Q: What does PBEsol give for SbGaSO<sub>6</sub> [P312]?
A: The computed E<sub>g</sub>^dir is 1.602 eV.

Q: What does r²SCAN give for Zr<sub>6</sub>C [P-31m]?
A: The density is 6.237 g/cm³, the mean nearest-neighbour distance is 2.280 Å, the a is 5.717 Å, the c-axis length is 5.261 Å and the average Zr nearest-neighbor distance is 2.280 Å.

Task: estimate the sX-LDA result for Sb<sub>5</sub>AlN<sub>3</sub>P<sub>3</sub> [P3m1] (at the lattice parameters of In<sub>5</sub>AlN<sub>3</sub>P<sub>3</sub>).
Answer: computed bandgap energy 0.00 eV

Q: What does PET-OMAD-S (machine-learned potential) give for Hf<sub>2</sub>NbZn [P4/mmm]?
A: The formation energy per atom is -0.10 eV atom⁻¹.

Q: What does SevenNet-l3i5 (machine-learned potential) give for CsAg<sub>2</sub>Cl<sub>3</sub> [Immm]?
A: The formation energy per atom is -1.01 eV atom⁻¹.

Task: estimate the PBEsol result for ZrRh<sub>2</sub>Li [P4/mmm] (+2.4% [110]/[001] shear strain) (remark: without LO-TO splitting).
Answer: highest phonon wavenumber at q = 0 (without LO–TO splitting) 457 1/cm

Task: estimate the r²SCAN result for Mg<sub>4</sub>CuAg<sub>3</sub>Al<sub>4</sub> [P2/m].
Answer: volume 17.4 Å^3/atom

Q: What does LDA give for InGa2Al2Sb5 [I-4m2]?
A: The formation energy per atom is -0.12 eV atom⁻¹.